- Na2LaIrO6 (space group P21/c): DFT (r2SCAN) net magnetic moment μ 0.00 μB/atom